According to DFT-PBEsol, PbSi7C2Ge6 [Imm2, no. 44] (remark: without LO-TO splitting) has a highest zone-center phonon frequency of 624 cm-1.
According to GAM, SrAlPt2Sn [I-4m2, no. 119] (remark: without LO-TO splitting) has a highest zone-center phonon frequency of 234 cm-1.
According to r2SCAN+D3(BJ), NiO2 [P63mc] (+0.75% biaxial strain in the (0001) plane) (remark: without LO-TO splitting) has a highest zone-center phonon frequency of 685 cm-1.
At the EAM (force field) level, MgCuAl [Imma, no. 74] (at 15 GPa) (remark: without LO-TO splitting) shows a highest zone-center phonon frequency of 440 cm-1.
At the DFT-HSE06 level, RhPtZnGa [Pmmm, no. 47] (remark: without LO-TO splitting) shows a highest zone-center phonon frequency of 229 cm-1.
According to PET-OMat-S (machine-learned potential), Nb5Mn [Cmmm] (remark: without LO-TO splitting) has a highest zone-center phonon frequency of 245 cm-1.
At the PET-MAD-S 1.6 (machine-learned potential) level, Ag2Zn3Al [R-3m] (remark: without LO-TO splitting) shows a highest zone-center phonon frequency of 407 cm-1.
According to MACE-MPA-0 (machine-learned potential), Sr4MgO5 [I4/mmm] (remark: without LO-TO splitting) has a highest zone-center phonon frequency of 592 cm-1.